Ge5 Si2 Sn5 (Cm), shear strain of +1.8% between the [100] and [010] directions; GFN1-xTB (tight binding); total energy per atom referenced to zero strain 0.753 meV per atom; shearing stress 0.481 GPa
A-type Gd₂O₃, -2% [112̄0] uniaxial strain; MACE-MPA-0+D3(BJ) (machine-learned potential); total energy per atom referenced to zero strain 1.397 meV per atom; uniaxial tensile stress (negative in compression) -1.505 GPa